Compound & Symmetry & Case & Method & Result & measured \\
\hline
monoclinic RbMoI$_6$ & P2$_1$/m, #11 & - & r2SCAN+rVV10 & crystallographic density D$_x$ 4.61 g/cm3; formation energy ΔE$_{cp}$ relative to the most competing phases 52 meV per atom; cohesive energy E$_c$ 2.53 eV/atom & - \\
Zr2RuI2 & R-3m & - & r2SCAN+rVV10 & total magnetic moment per atom 0.00 μB/atom & - \\
1T-niobium ditelluride & P$\bar{3}$m1, #164 & - & r2SCAN+D4 & crystallographic density D$_x$ 7.01 g/cm3; formation energy ΔE$_{cp}$ relative to the most competing phases 33 meV per atom; density of states at the Fermi energy 0.66 per eV per atom & NbTe2 (C2/m): density = 7.6 g/cm³ \\
rhombohedral TiVO$_3$ & R3c, #161 & transition: Néel & r2SCAN+U fit to orders & Curie-Weiss temperature from energy mapping -238 K; spin-wave bandwidth from exchange constants fitted to magnetic orderings 43 meV; spin-wave velocity (total-energy mapping) 13.9 km/s & - \\
Mn2CrBr6 & Pnnm & element: Cr & r2SCAN+U (U by linear response) & electronic band gap from r²SCAN with its own on-site U and no intersite V 3.34 eV & - \\
trigonal LiPdAlF$_6$ & P$\bar{3}$1c, #163 & - & r2SCAN & calculated band gap 2.68 eV & - \\
monoclinic ReRuSiP & P2$_1$, #4 & - & r2SCAN & elastic shear modulus 88 GPa; Young modulus 232 GPa & - \\
rhombohedral KOsO$_3$ & R$\bar{3}$, #148 & - & r2SCAN & formation enthalpy -1.34 eV/atom & - \\